HSE06 hybrid DFT predicts that Mo3In (Cmmm) (on the lattice of Nb3In) has a calculated band gap of 0.00 eV. PET-OMAD-S (machine-learned potential) gives ordered Sr0.5Ca0.5MoO4 (I-4, #82) a transverse speed of sound in a polycrystal of 2.713 km/s and an elastic Debye temperature of 378.6 K.